Relaxed structures from a DFT study of these cases:
- a 2-atom Mn cluster on bare TaC(100)
- a single Mn adatom on bare TaC(100)
- a 3-atom Mn cluster on bare TaC(100)
- a 4-atom Mn cluster on bare TaC(100)
- a 5-atom Mn cluster on bare TaC(100)
- a 6-atom Mn cluster on bare TaC(100)

They can include metastable forms and reference structures, such as a clean host or a free molecule. Learned potentials proposed many of the starting structures, and made any amorphous part.

A slab (C52Mn4Ta52), relaxed in r2SCAN+rVV10 with the first 52 atoms held:
108
Lattice="11.3545 0 0 0 11.3545 0 0 0 25.2" pbc="T T F"
C 0 0 2
Ta 2.184 0.437 2
C 4.367 0.873 2
Ta 6.551 1.31 2
C 8.734 1.747 2
Ta 10.918 2.184 2
C 1.747 2.62 2
Ta 3.93 3.057 2
C 6.114 3.494 2
Ta 8.298 3.93 2
C 10.481 4.367 2
Ta 1.31 4.804 2
C 3.494 5.24 2
Ta 5.677 5.677 2
C 7.861 6.114 2
Ta 10.044 6.551 2
C 0.873 6.987 2
Ta 3.057 7.424 2
C 5.24 7.861 2
Ta 7.424 8.298 2
C 9.608 8.734 2
Ta 0.437 9.171 2
C 2.62 9.608 2
Ta 4.804 10.044 2
C 6.987 10.481 2
Ta 9.171 10.918 2
Ta 0 0 4.227
C 2.184 0.437 4.227
Ta 4.367 0.873 4.227
C 6.551 1.31 4.227
Ta 8.734 1.747 4.227
C 10.918 2.184 4.227
Ta 1.747 2.62 4.227
C 3.93 3.057 4.227
Ta 6.114 3.494 4.227
C 8.298 3.93 4.227
Ta 10.481 4.367 4.227
C 1.31 4.804 4.227
Ta 3.494 5.24 4.227
C 5.677 5.677 4.227
Ta 7.861 6.114 4.227
C 10.044 6.551 4.227
Ta 0.873 6.987 4.227
C 3.057 7.424 4.227
Ta 5.24 7.861 4.227
C 7.424 8.298 4.227
Ta 9.608 8.734 4.227
C 0.437 9.171 4.227
Ta 2.62 9.608 4.227
C 4.804 10.044 4.227
Ta 6.987 10.481 4.227
C 9.171 10.918 4.227
Ta 2.183 0.437 6.392
Ta 6.553 1.322 6.391
Ta 10.909 2.195 6.4
Ta 3.94 3.065 6.398
Ta 1.297 4.806 6.393
C 7.861 6.114 6.416
Ta 3.07 7.422 6.393
Ta 0.427 9.163 6.398
Ta 4.812 10.033 6.4
Ta 9.169 10.906 6.391
C -0.001 0 6.47
C 4.368 0.873 6.47
C 8.733 1.746 6.499
C 1.746 2.621 6.469
C 6.11 3.492 6.49
Ta 8.289 3.951 6.481
C 10.479 4.366 6.486
C 3.491 5.241 6.499
Ta 5.698 5.684 6.482
Ta 10.023 6.544 6.481
C 0.875 6.987 6.499
C 5.243 7.862 6.486
Ta 7.432 8.276 6.481
C 9.611 8.736 6.489
C 2.621 9.607 6.469
C 6.988 10.482 6.498
Ta 0.013 0.013 8.541
Ta 4.353 0.86 8.541
Ta 1.757 2.609 8.539
Ta 2.61 9.618 8.539
Ta 8.748 1.722 8.577
Ta 6.074 3.437 8.626
Ta 10.528 4.335 8.626
Ta 3.467 5.233 8.578
Ta 7.861 6.114 8.556
Ta 0.899 6.995 8.578
Ta 5.193 7.893 8.626
Ta 9.647 8.791 8.625
Ta 6.974 10.506 8.577
C 2.183 0.437 8.716
C 6.542 1.301 8.73
C 10.925 2.175 8.726
C 3.92 3.047 8.722
C 8.299 3.913 8.669
C 1.318 4.797 8.733
C 5.659 5.679 8.669
C 10.063 6.549 8.669
C 3.049 7.431 8.732
C 7.423 8.316 8.669
C 0.447 9.18 8.723
C 4.796 10.053 8.726
C 9.179 10.927 8.73
Mn 8.208 4.195 10.672
Mn 5.958 5.697 10.672
Mn 9.763 6.53 10.672
Mn 7.514 8.033 10.672

A slab (C52Mn4Ta52, net moment 2.2 μB), relaxed in r2SCAN+rVV10 with the first 52 atoms held:
108
Lattice="11.3545 0 0 0 11.3545 0 0 0 25.2" pbc="T T F"
C 0 0 2
Ta 2.184 0.437 2
C 4.367 0.873 2
Ta 6.551 1.31 2
C 8.734 1.747 2
Ta 10.918 2.184 2
C 1.747 2.62 2
Ta 3.93 3.057 2
C 6.114 3.494 2
Ta 8.298 3.93 2
C 10.481 4.367 2
Ta 1.31 4.804 2
C 3.494 5.24 2
Ta 5.677 5.677 2
C 7.861 6.114 2
Ta 10.044 6.551 2
C 0.873 6.987 2
Ta 3.057 7.424 2
C 5.24 7.861 2
Ta 7.424 8.298 2
C 9.608 8.734 2
Ta 0.437 9.171 2
C 2.62 9.608 2
Ta 4.804 10.044 2
C 6.987 10.481 2
Ta 9.171 10.918 2
Ta 0 0 4.227
C 2.184 0.437 4.227
Ta 4.367 0.873 4.227
C 6.551 1.31 4.227
Ta 8.734 1.747 4.227
C 10.918 2.184 4.227
Ta 1.747 2.62 4.227
C 3.93 3.057 4.227
Ta 6.114 3.494 4.227
C 8.298 3.93 4.227
Ta 10.481 4.367 4.227
C 1.31 4.804 4.227
Ta 3.494 5.24 4.227
C 5.677 5.677 4.227
Ta 7.861 6.114 4.227
C 10.044 6.551 4.227
Ta 0.873 6.987 4.227
C 3.057 7.424 4.227
Ta 5.24 7.861 4.227
C 7.424 8.298 4.227
Ta 9.608 8.734 4.227
C 0.437 9.171 4.227
Ta 2.62 9.608 4.227
C 4.804 10.044 4.227
Ta 6.987 10.481 4.227
C 9.171 10.918 4.227
Ta 2.181 0.445 6.387
Ta 6.551 1.31 6.382
Ta 10.92 2.176 6.387
Ta 3.942 3.079 6.41
Ta 8.279 3.942 6.412
Ta 1.317 4.804 6.385
Ta 10.027 6.56 6.413
Ta 3.074 7.414 6.413
Ta 0.43 9.171 6.385
Ta 4.822 10.033 6.412
Ta 9.159 10.895 6.41
C 4.367 0.878 6.474
C 8.734 1.742 6.474
C 1.75 2.624 6.474
C 6.115 3.495 6.493
C 10.48 4.363 6.475
C 3.492 5.245 6.494
Ta 5.689 5.701 6.516
C 7.863 6.111 6.481
C 0.873 6.987 6.47
C 5.238 7.864 6.481
Ta 7.412 8.274 6.516
C 9.609 8.73 6.494
C 2.621 9.611 6.475
C 6.987 10.48 6.493
C 11.351 11.35 6.474
Ta 11.352 0.008 8.543
Ta 4.351 0.871 8.542
Ta 8.75 1.749 8.542
Ta 1.75 2.613 8.543
Ta 10.504 4.352 8.543
Ta 0.873 6.987 8.54
Ta 2.597 9.622 8.543
Ta 6.118 3.447 8.595
Ta 3.451 5.228 8.599
C 5.673 5.675 8.65
Ta 7.947 6.053 8.644
Ta 5.154 7.921 8.644
C 7.428 8.3 8.649
Ta 9.65 8.747 8.599
Ta 6.984 10.528 8.595
C 2.182 0.444 8.719
C 6.551 1.31 8.735
C 10.919 2.176 8.719
C 3.922 3.053 8.72
C 8.319 3.906 8.721
C 1.31 4.802 8.728
C 10.069 6.533 8.722
C 3.032 7.442 8.722
C 0.436 9.172 8.728
C 4.782 10.068 8.721
C 9.18 10.922 8.72
Mn 5.708 5.73 10.562
Mn 7.397 8.251 10.563
Mn 7.797 6.155 11.849
Mn 5.307 7.822 11.851

A slab (C52Mn4Ta52, net moment 2.1 μB), relaxed in r2SCAN+rVV10 with the first 52 atoms held:
108
Lattice="11.3545 0 0 0 11.3545 0 0 0 25.2" pbc="T T F"
C 0 0 2
Ta 2.184 0.437 2
C 4.367 0.873 2
Ta 6.551 1.31 2
C 8.734 1.747 2
Ta 10.918 2.184 2
C 1.747 2.62 2
Ta 3.93 3.057 2
C 6.114 3.494 2
Ta 8.298 3.93 2
C 10.481 4.367 2
Ta 1.31 4.804 2
C 3.494 5.24 2
Ta 5.677 5.677 2
C 7.861 6.114 2
Ta 10.044 6.551 2
C 0.873 6.987 2
Ta 3.057 7.424 2
C 5.24 7.861 2
Ta 7.424 8.298 2
C 9.608 8.734 2
Ta 0.437 9.171 2
C 2.62 9.608 2
Ta 4.804 10.044 2
C 6.987 10.481 2
Ta 9.171 10.918 2
Ta 0 0 4.227
C 2.184 0.437 4.227
Ta 4.367 0.873 4.227
C 6.551 1.31 4.227
Ta 8.734 1.747 4.227
C 10.918 2.184 4.227
Ta 1.747 2.62 4.227
C 3.93 3.057 4.227
Ta 6.114 3.494 4.227
C 8.298 3.93 4.227
Ta 10.481 4.367 4.227
C 1.31 4.804 4.227
Ta 3.494 5.24 4.227
C 5.677 5.677 4.227
Ta 7.861 6.114 4.227
C 10.044 6.551 4.227
Ta 0.873 6.987 4.227
C 3.057 7.424 4.227
Ta 5.24 7.861 4.227
C 7.424 8.298 4.227
Ta 9.608 8.734 4.227
C 0.437 9.171 4.227
Ta 2.62 9.608 4.227
C 4.804 10.044 4.227
Ta 6.987 10.481 4.227
C 9.171 10.918 4.227
Ta 2.191 0.437 6.384
Ta 10.901 2.194 6.413
Ta 3.948 3.047 6.413
Ta 1.303 4.803 6.384
Ta 5.697 5.666 6.412
Ta 10.032 6.527 6.411
Ta 3.054 7.432 6.386
Ta 7.424 8.297 6.382
Ta 0.439 9.163 6.387
Ta 4.816 10.068 6.411
Ta 9.152 10.93 6.412
C 4.366 0.878 6.494
Ta 6.561 1.332 6.517
C 8.736 1.744 6.482
C 1.747 2.62 6.471
C 6.112 3.497 6.482
Ta 8.287 3.908 6.517
C 10.482 4.363 6.494
C 3.494 5.244 6.475
C 7.86 6.113 6.493
C 0.87 6.983 6.474
C 5.24 7.866 6.474
C 9.608 8.729 6.474
C 2.623 9.612 6.474
C 6.988 10.482 6.493
C -0.001 11.351 6.475
Ta 1.747 2.62 8.539
Ta 3.471 5.255 8.542
Ta 0.871 6.995 8.543
Ta 5.224 7.859 8.542
Ta 9.624 8.736 8.542
Ta 2.622 9.6 8.543
Ta 0.022 11.34 8.542
Ta 4.324 0.861 8.6
Ta 8.819 1.688 8.645
Ta 6.03 3.553 8.645
Ta 10.524 4.38 8.6
Ta 7.856 6.161 8.596
Ta 6.992 10.434 8.596
C 2.184 0.435 8.729
C 6.546 1.307 8.65
C 10.943 2.166 8.72
C 3.906 3.075 8.72
C 8.302 3.933 8.651
C 1.31 4.806 8.728
C 5.655 5.701 8.719
C 10.053 6.555 8.72
C 3.056 7.431 8.719
C 7.424 8.297 8.736
C 0.438 9.164 8.719
C 4.795 10.04 8.719
C 9.193 10.894 8.719
Mn 6.568 1.343 10.563
Mn 8.276 3.896 10.563
Mn 8.668 1.786 11.828
Mn 6.19 3.443 11.847

A slab (C52Mn4Ta52), relaxed in RPBE with the first 52 atoms held:
108
Lattice="11.3545 0 0 0 11.3545 0 0 0 25.2" pbc="T T F"
C 0 0 2
Ta 2.184 0.437 2
C 4.367 0.873 2
Ta 6.551 1.31 2
C 8.734 1.747 2
Ta 10.918 2.184 2
C 1.747 2.62 2
Ta 3.93 3.057 2
C 6.114 3.494 2
Ta 8.298 3.93 2
C 10.481 4.367 2
Ta 1.31 4.804 2
C 3.494 5.24 2
Ta 5.677 5.677 2
C 7.861 6.114 2
Ta 10.044 6.551 2
C 0.873 6.987 2
Ta 3.057 7.424 2
C 5.24 7.861 2
Ta 7.424 8.298 2
C 9.608 8.734 2
Ta 0.437 9.171 2
C 2.62 9.608 2
Ta 4.804 10.044 2
C 6.987 10.481 2
Ta 9.171 10.918 2
Ta 0 0 4.227
C 2.184 0.437 4.227
Ta 4.367 0.873 4.227
C 6.551 1.31 4.227
Ta 8.734 1.747 4.227
C 10.918 2.184 4.227
Ta 1.747 2.62 4.227
C 3.93 3.057 4.227
Ta 6.114 3.494 4.227
C 8.298 3.93 4.227
Ta 10.481 4.367 4.227
C 1.31 4.804 4.227
Ta 3.494 5.24 4.227
C 5.677 5.677 4.227
Ta 7.861 6.114 4.227
C 10.044 6.551 4.227
Ta 0.873 6.987 4.227
C 3.057 7.424 4.227
Ta 5.24 7.861 4.227
C 7.424 8.298 4.227
Ta 9.608 8.734 4.227
C 0.437 9.171 4.227
Ta 2.62 9.608 4.227
C 4.804 10.044 4.227
Ta 6.987 10.481 4.227
C 9.171 10.918 4.227
Ta 6.541 1.312 6.427
C 1.747 2.62 6.431
Ta 8.307 3.928 6.427
Ta 5.67 5.669 6.432
Ta 10.052 6.544 6.432
Ta 3.055 7.414 6.427
Ta 7.424 8.297 6.426
Ta 0.439 9.181 6.427
Ta 4.796 10.051 6.432
Ta 9.178 10.926 6.432
Ta 2.177 0.452 6.518
C 4.37 0.868 6.515
C 8.731 1.748 6.524
Ta 10.933 2.19 6.518
Ta 3.915 3.05 6.518
C 6.117 3.493 6.523
C 10.478 4.373 6.515
Ta 1.317 4.789 6.518
C 3.499 5.243 6.515
C 7.862 6.114 6.494
C 0.874 6.99 6.523
C 5.241 7.859 6.494
C 9.607 8.736 6.494
C 2.619 9.605 6.523
C 6.986 10.481 6.494
C 11.349 11.352 6.515
Ta 8.701 1.735 8.63
Ta 1.747 2.62 8.586
Ta 6.147 3.505 8.63
Ta 7.846 6.129 8.595
Ta 0.862 7.021 8.63
Ta 5.255 7.875 8.595
Ta 9.593 8.72 8.595
Ta 2.632 9.575 8.63
Ta 7.002 10.466 8.595
Ta 4.432 0.826 8.669
Ta 10.416 4.415 8.669
Ta 3.541 5.306 8.669
Ta 11.307 11.289 8.669
C 2.184 0.417 8.764
C 6.557 1.304 8.805
C 10.898 2.183 8.764
C 3.95 3.057 8.764
C 8.291 3.937 8.805
C 1.31 4.824 8.764
C 5.688 5.684 8.8
C 10.038 6.561 8.8
C 3.063 7.43 8.805
C 7.424 8.297 8.784
C 0.43 9.165 8.805
C 4.81 10.034 8.8
C 9.16 10.911 8.8
Mn 2.094 0.871 10.675
Mn 11.351 2.272 10.675
Mn 3.496 2.968 10.675
Mn 1.399 4.37 10.675

A slab (C52Mn4Ta52), relaxed in PBEsol with the first 52 atoms held:
108
Lattice="11.3545 0 0 0 11.3545 0 0 0 25.2" pbc="T T F"
C 0 0 2
Ta 2.184 0.437 2
C 4.367 0.873 2
Ta 6.551 1.31 2
C 8.734 1.747 2
Ta 10.918 2.184 2
C 1.747 2.62 2
Ta 3.93 3.057 2
C 6.114 3.494 2
Ta 8.298 3.93 2
C 10.481 4.367 2
Ta 1.31 4.804 2
C 3.494 5.24 2
Ta 5.677 5.677 2
C 7.861 6.114 2
Ta 10.044 6.551 2
C 0.873 6.987 2
Ta 3.057 7.424 2
C 5.24 7.861 2
Ta 7.424 8.298 2
C 9.608 8.734 2
Ta 0.437 9.171 2
C 2.62 9.608 2
Ta 4.804 10.044 2
C 6.987 10.481 2
Ta 9.171 10.918 2
Ta 0 0 4.227
C 2.184 0.437 4.227
Ta 4.367 0.873 4.227
C 6.551 1.31 4.227
Ta 8.734 1.747 4.227
C 10.918 2.184 4.227
Ta 1.747 2.62 4.227
C 3.93 3.057 4.227
Ta 6.114 3.494 4.227
C 8.298 3.93 4.227
Ta 10.481 4.367 4.227
C 1.31 4.804 4.227
Ta 3.494 5.24 4.227
C 5.677 5.677 4.227
Ta 7.861 6.114 4.227
C 10.044 6.551 4.227
Ta 0.873 6.987 4.227
C 3.057 7.424 4.227
Ta 5.24 7.861 4.227
C 7.424 8.298 4.227
Ta 9.608 8.734 4.227
C 0.437 9.171 4.227
Ta 2.62 9.608 4.227
C 4.804 10.044 4.227
Ta 6.987 10.481 4.227
C 9.171 10.918 4.227
Ta 6.544 1.311 6.39
C 1.747 2.62 6.37
Ta 8.304 3.929 6.39
Ta 5.672 5.67 6.392
Ta 10.051 6.545 6.392
Ta 3.056 7.417 6.39
Ta 7.424 8.298 6.386
Ta 0.438 9.178 6.39
Ta 4.797 10.05 6.392
Ta 9.176 10.925 6.392
Ta 2.177 0.445 6.458
C 4.372 0.866 6.47
C 8.73 1.748 6.473
Ta 10.926 2.19 6.457
Ta 3.922 3.051 6.457
C 6.118 3.493 6.473
C 10.476 4.375 6.47
Ta 1.316 4.796 6.457
C 3.502 5.246 6.47
C 7.864 6.115 6.451
C 0.874 6.991 6.473
C 5.242 7.858 6.451
C 9.607 8.737 6.451
C 2.619 9.604 6.473
C 6.985 10.48 6.451
C 11.347 11.349 6.47
Ta 8.694 1.734 8.545
Ta 1.747 2.62 8.481
Ta 6.154 3.506 8.545
Ta 7.846 6.128 8.519
Ta 0.861 7.027 8.545
Ta 5.255 7.876 8.519
Ta 9.593 8.719 8.519
Ta 2.633 9.568 8.545
Ta 7.003 10.466 8.519
Ta 4.437 0.823 8.584
Ta 10.412 4.417 8.584
Ta 3.544 5.31 8.584
Ta 11.304 11.285 8.584
C 2.184 0.416 8.68
C 6.554 1.305 8.717
C 10.897 2.183 8.68
C 3.951 3.058 8.68
C 8.294 3.936 8.716
C 1.309 4.824 8.68
C 5.686 5.682 8.709
C 10.039 6.559 8.709
C 3.062 7.427 8.716
C 7.424 8.297 8.693
C 0.431 9.168 8.717
C 4.809 10.036 8.709
C 9.162 10.913 8.709
Mn 2.071 0.995 10.479
Mn 0.122 2.296 10.479
Mn 3.372 2.945 10.479
Mn 1.422 4.246 10.479

A slab (C52Mn4Ta52, net moment 3.2 μB), relaxed in RPBE with the first 52 atoms held:
108
Lattice="11.3545 0 0 0 11.3545 0 0 0 25.2" pbc="T T F"
C 0 0 2
Ta 2.184 0.437 2
C 4.367 0.873 2
Ta 6.551 1.31 2
C 8.734 1.747 2
Ta 10.918 2.184 2
C 1.747 2.62 2
Ta 3.93 3.057 2
C 6.114 3.494 2
Ta 8.298 3.93 2
C 10.481 4.367 2
Ta 1.31 4.804 2
C 3.494 5.24 2
Ta 5.677 5.677 2
C 7.861 6.114 2
Ta 10.044 6.551 2
C 0.873 6.987 2
Ta 3.057 7.424 2
C 5.24 7.861 2
Ta 7.424 8.298 2
C 9.608 8.734 2
Ta 0.437 9.171 2
C 2.62 9.608 2
Ta 4.804 10.044 2
C 6.987 10.481 2
Ta 9.171 10.918 2
Ta 0 0 4.227
C 2.184 0.437 4.227
Ta 4.367 0.873 4.227
C 6.551 1.31 4.227
Ta 8.734 1.747 4.227
C 10.918 2.184 4.227
Ta 1.747 2.62 4.227
C 3.93 3.057 4.227
Ta 6.114 3.494 4.227
C 8.298 3.93 4.227
Ta 10.481 4.367 4.227
C 1.31 4.804 4.227
Ta 3.494 5.24 4.227
C 5.677 5.677 4.227
Ta 7.861 6.114 4.227
C 10.044 6.551 4.227
Ta 0.873 6.987 4.227
C 3.057 7.424 4.227
Ta 5.24 7.861 4.227
C 7.424 8.298 4.227
Ta 9.608 8.734 4.227
C 0.437 9.171 4.227
Ta 2.62 9.608 4.227
C 4.804 10.044 4.227
Ta 6.987 10.481 4.227
C 9.171 10.918 4.227
Ta 2.19 0.436 6.42
Ta 10.902 2.19 6.444
Ta 3.946 3.051 6.444
Ta 1.304 4.804 6.42
Ta 5.692 5.668 6.444
Ta 10.035 6.531 6.444
Ta 3.056 7.432 6.423
Ta 7.424 8.298 6.417
Ta 0.438 9.163 6.424
Ta 4.813 10.064 6.444
Ta 9.156 10.927 6.444
C 4.366 0.878 6.526
C 8.738 1.742 6.506
C 1.747 2.62 6.496
C 6.11 3.498 6.507
C 10.482 4.363 6.526
C 3.493 5.245 6.498
C 7.859 6.113 6.525
C 0.87 6.984 6.499
C 5.241 7.866 6.499
C 9.607 8.729 6.499
C 2.623 9.611 6.499
C 6.989 10.482 6.525
C 0 11.35 6.497
Ta 6.564 1.335 6.56
Ta 8.284 3.906 6.561
Ta 1.747 2.62 8.592
Ta 3.469 5.258 8.593
Ta 0.87 6.995 8.599
Ta 5.226 7.861 8.596
Ta 9.622 8.734 8.596
Ta 2.623 9.6 8.599
Ta 0.025 11.337 8.594
Ta 4.328 0.859 8.658
C 6.548 1.311 8.719
Ta 8.82 1.684 8.712
Ta 6.029 3.557 8.711
C 8.3 3.93 8.72
Ta 10.521 4.382 8.658
Ta 7.862 6.159 8.653
Ta 6.986 10.437 8.653
C 2.183 0.436 8.797
C 10.945 2.167 8.785
C 3.903 3.074 8.784
C 1.31 4.804 8.796
C 5.655 5.705 8.784
C 10.05 6.55 8.799
C 3.055 7.432 8.789
C 7.424 8.297 8.803
C 0.438 9.163 8.789
C 4.798 10.045 8.798
C 9.193 10.89 8.784
Mn 6.686 1.536 10.595
Mn 8.162 3.704 10.597
Mn 8.655 1.781 11.993
Mn 6.192 3.459 11.992

A slab (C52Mn4Ta52, net moment 3.5 μB), relaxed in PBEsol with the first 52 atoms held:
108
Lattice="11.3545 0 0 0 11.3545 0 0 0 25.2" pbc="T T F"
C 0 0 2
Ta 2.184 0.437 2
C 4.367 0.873 2
Ta 6.551 1.31 2
C 8.734 1.747 2
Ta 10.918 2.184 2
C 1.747 2.62 2
Ta 3.93 3.057 2
C 6.114 3.494 2
Ta 8.298 3.93 2
C 10.481 4.367 2
Ta 1.31 4.804 2
C 3.494 5.24 2
Ta 5.677 5.677 2
C 7.861 6.114 2
Ta 10.044 6.551 2
C 0.873 6.987 2
Ta 3.057 7.424 2
C 5.24 7.861 2
Ta 7.424 8.298 2
C 9.608 8.734 2
Ta 0.437 9.171 2
C 2.62 9.608 2
Ta 4.804 10.044 2
C 6.987 10.481 2
Ta 9.171 10.918 2
Ta 0 0 4.227
C 2.184 0.437 4.227
Ta 4.367 0.873 4.227
C 6.551 1.31 4.227
Ta 8.734 1.747 4.227
C 10.918 2.184 4.227
Ta 1.747 2.62 4.227
C 3.93 3.057 4.227
Ta 6.114 3.494 4.227
C 8.298 3.93 4.227
Ta 10.481 4.367 4.227
C 1.31 4.804 4.227
Ta 3.494 5.24 4.227
C 5.677 5.677 4.227
Ta 7.861 6.114 4.227
C 10.044 6.551 4.227
Ta 0.873 6.987 4.227
C 3.057 7.424 4.227
Ta 5.24 7.861 4.227
C 7.424 8.298 4.227
Ta 9.608 8.734 4.227
C 0.437 9.171 4.227
Ta 2.62 9.608 4.227
C 4.804 10.044 4.227
Ta 6.987 10.481 4.227
C 9.171 10.918 4.227
Ta 2.189 0.438 6.382
Ta 10.899 2.189 6.402
Ta 3.949 3.051 6.402
Ta 1.305 4.803 6.382
Ta 5.693 5.666 6.404
Ta 10.035 6.532 6.399
Ta 3.057 7.432 6.384
Ta 7.424 8.297 6.381
Ta 0.437 9.163 6.384
Ta 4.813 10.063 6.399
Ta 9.156 10.929 6.404
C 4.365 0.877 6.478
Ta 6.565 1.336 6.492
C 8.739 1.741 6.452
C 1.747 2.62 6.454
C 6.109 3.499 6.452
Ta 8.283 3.905 6.493
C 10.483 4.363 6.478
C 3.494 5.244 6.457
C 7.86 6.114 6.478
C 0.87 6.984 6.457
C 5.241 7.866 6.457
C 9.607 8.729 6.457
C 2.623 9.611 6.457
C 6.988 10.481 6.478
C -0.001 11.351 6.457
Ta 1.747 2.62 8.518
Ta 3.469 5.256 8.521
Ta 0.87 6.995 8.521
Ta 5.227 7.858 8.521
Ta 9.621 8.736 8.521
Ta 2.624 9.6 8.521
Ta 0.025 11.339 8.521
Ta 4.326 0.858 8.571
C 6.545 1.306 8.625
Ta 8.822 1.683 8.626
Ta 6.026 3.557 8.627
C 8.303 3.935 8.626
Ta 10.523 4.383 8.57
Ta 7.864 6.16 8.569
Ta 6.985 10.435 8.569
C 2.186 0.436 8.702
C 10.947 2.167 8.698
C 3.901 3.074 8.698
C 1.308 4.805 8.702
C 5.655 5.707 8.697
C 10.049 6.548 8.706
C 3.055 7.432 8.695
C 7.424 8.297 8.707
C 0.439 9.163 8.695
C 4.799 10.047 8.706
C 9.194 10.888 8.697
Mn 6.739 1.595 10.432
Mn 8.104 3.643 10.432
Mn 8.666 1.792 11.683
Mn 6.183 3.446 11.693

A slab (C52Mn5Ta52, net moment 4.8 μB), relaxed in r2SCAN+rVV10 with the first 52 atoms held:
109
Lattice="11.3545 0 0 0 11.3545 0 0 0 25.2" pbc="T T F"
C 0 0 2
Ta 2.184 0.437 2
C 4.367 0.873 2
Ta 6.551 1.31 2
C 8.734 1.747 2
Ta 10.918 2.184 2
C 1.747 2.62 2
Ta 3.93 3.057 2
C 6.114 3.494 2
Ta 8.298 3.93 2
C 10.481 4.367 2
Ta 1.31 4.804 2
C 3.494 5.24 2
Ta 5.677 5.677 2
C 7.861 6.114 2
Ta 10.044 6.551 2
C 0.873 6.987 2
Ta 3.057 7.424 2
C 5.24 7.861 2
Ta 7.424 8.298 2
C 9.608 8.734 2
Ta 0.437 9.171 2
C 2.62 9.608 2
Ta 4.804 10.044 2
C 6.987 10.481 2
Ta 9.171 10.918 2
Ta 0 0 4.227
C 2.184 0.437 4.227
Ta 4.367 0.873 4.227
C 6.551 1.31 4.227
Ta 8.734 1.747 4.227
C 10.918 2.184 4.227
Ta 1.747 2.62 4.227
C 3.93 3.057 4.227
Ta 6.114 3.494 4.227
C 8.298 3.93 4.227
Ta 10.481 4.367 4.227
C 1.31 4.804 4.227
Ta 3.494 5.24 4.227
C 5.677 5.677 4.227
Ta 7.861 6.114 4.227
C 10.044 6.551 4.227
Ta 0.873 6.987 4.227
C 3.057 7.424 4.227
Ta 5.24 7.861 4.227
C 7.424 8.298 4.227
Ta 9.608 8.734 4.227
C 0.437 9.171 4.227
Ta 2.62 9.608 4.227
C 4.804 10.044 4.227
Ta 6.987 10.481 4.227
C 9.171 10.918 4.227
Ta 2.162 0.445 6.401
Ta 6.564 1.316 6.394
Ta 3.923 3.061 6.389
C 10.48 4.364 6.422
Ta 5.684 5.679 6.39
Ta 3.044 7.412 6.391
Ta 7.444 8.295 6.404
Ta 0.421 9.163 6.405
Ta 4.811 10.043 6.381
C 4.367 0.874 6.47
C 8.731 1.751 6.466
Ta 10.911 2.177 6.477
C 1.75 2.617 6.487
C 6.112 3.498 6.489
Ta 8.319 3.938 6.474
Ta 1.289 4.795 6.476
C 3.493 5.239 6.497
C 7.859 6.119 6.487
Ta 10.049 6.552 6.479
C 0.876 6.987 6.487
C 5.243 7.862 6.471
C 9.609 8.738 6.508
C 2.619 9.603 6.469
C 6.987 10.483 6.49
Ta 9.194 10.932 6.485
C 0.002 11.35 6.471
Ta 4.374 0.863 8.538
Ta 5.232 7.868 8.539
Ta 2.642 9.61 8.536
Ta 8.671 1.739 8.606
C 10.924 2.174 8.634
Ta 1.807 2.596 8.614
Ta 6.08 3.488 8.564
Ta 10.484 4.365 8.551
Ta 3.514 5.253 8.574
Ta 7.805 6.136 8.614
Ta 0.913 7.026 8.619
Ta 9.602 8.743 8.624
Ta 6.955 10.469 8.567
Ta 0.064 11.327 8.606
C 2.203 0.426 8.729
C 6.533 1.314 8.719
C 3.938 3.052 8.726
C 8.28 3.928 8.723
C 1.32 4.795 8.711
C 5.667 5.685 8.727
C 10.041 6.567 8.669
C 3.066 7.428 8.721
C 7.409 8.302 8.721
C 0.462 9.171 8.718
C 4.806 10.044 8.717
C 9.155 10.917 8.721
Mn 10.847 2.228 10.643
Mn 8.762 4.02 10.743
Mn 0.859 4.682 10.735
Mn 10.083 6.418 10.699
Mn 9.472 11.204 10.75
